Crystal  Symmetry  Functional  Calculated minimum vertical band gap [eV]
tetragonal SnTiPb2O6  P4/mmm  TPSS  1.871